Simulation summary

[OFR2] TiCo4Al5 in P4/mmm: ΔH_f = -0.57 eV/atom
[LDA] BaGa2SnO6 in P4/mmm (remark: doubtful: it includes the strain energy of another functional's geometry): ΔH_f = -1.89 eV/atom
[PET-OMat-S (machine-learned potential)] NiCr2S4 in C2/m: ΔH_f = -0.59 eV/atom
[PBEsol] Pt5Cu in P-62m: ΔH_f = 0.01 eV/atom
[r2SCAN] BaIrGa2 in R-3m: ΔH_f = -0.59 eV/atom
[vdW-DF-C09] Hf2Fe2Zn in Immm (remark: doubtful: it includes the strain energy of another functional's geometry): ΔH_f = -0.27 eV/atom
[BEEF-vdW] WFe3 in P4/mmm: ΔH_f = 0.05 eV/atom
[PET-OMat-S (machine-learned potential)] AgCo4Ni3 in P3m1: ΔH_f = 0.12 eV/atom
[SCAN] Mg2Ni2Si3 in C2/m (remark: doubtful: it includes the strain energy of another functional's geometry): ΔH_f = -0.37 eV/atom
[HSE06] Cs2HfF6 in Fm-3m (remark: doubtful: it includes the strain energy of another functional's geometry): ΔH_f = -3.60 eV/atom
[PBEsol] MnFe4Pt3Pd4 in Pmmm (remark: not the ground state; doubtful: it relaxed to a cell whose proportions differ from the given one's by over 8%): ΔH_f = -0.12 eV/atom
[r2SCAN] NbAg3 in P4/nmm: ΔH_f = 0.06 eV/atom
[MS2] LiGe2P3 in Cc (remark: doubtful: it includes the strain energy of another functional's geometry): ΔH_f = -0.22 eV/atom
[HSE06] In4BP5 in R3m: ΔH_f = -0.08 eV/atom
[PET-OMat-S (machine-learned potential)] IrCo8 in I4/mmm: ΔH_f = 0.03 eV/atom
[PBEsol] NbVS5 in P4/nmm: ΔH_f = -0.55 eV/atom
[MS1] Cs2MnI6 in Fm-3m: ΔH_f = -1.09 eV/atom
[r2SCAN] double perovskite Sr2CrNbO6, ferromagnetic: ΔH_f = -3.12 eV/atom
[HSE06] Au3Cu in P63/mmc: ΔH_f = -0.04 eV/atom [measured: Au3Cu (phase not stated): formation enthalpy -16.1 kJ/mol (298 K)]
[r2SCAN] Cu4P3Te4 in P-1: ΔH_f = -0.07 eV/atom
[r²SCAN+rVV10] Sr2CoAuIn4 in Amm2: ΔH_f = -0.39 eV/atom
[WC] Zn6TeS5 in P31m (remark: doubtful: it includes the strain energy of another functional's geometry): ΔH_f = -0.73 eV/atom
[OFR2] MoPtSi in Cmmm (remark: doubtful: it includes the strain energy of another functional's geometry): ΔH_f = -0.20 eV/atom
[SevenNet-l3i5 (machine-learned potential)] La2HfSn2 in Immm: ΔH_f = -0.55 eV/atom
[TPSS] MgZr3Ir2NiGa2 in Amm2 (remark: doubtful: it includes the strain energy of another functional's geometry): ΔH_f = -0.70 eV/atom
[r2SCAN] Ti3C2 in P-3m1: ΔH_f = -0.90 eV/atom
[r2SCAN] MgCdHg2Te4 in P3m1: ΔH_f = -0.49 eV/atom
[r2SCAN] Au3Ni4 in C2/m: ΔH_f = 0.12 eV/atom
[vdW-DF2] Sc2Ru4GaIn in P4/mmm: ΔH_f = -0.32 eV/atom
[SevenNet-0 (machine-learned potential)] Ti5VC6 in C2/m: ΔH_f = -0.84 eV/atom
[LDA] Al5P2As2Sb in C2 (remark: doubtful: it includes the strain energy of another functional's geometry): ΔH_f = -0.45 eV/atom
[PBEsol] Pd3RuTe6 in Cm: ΔH_f = -0.21 eV/atom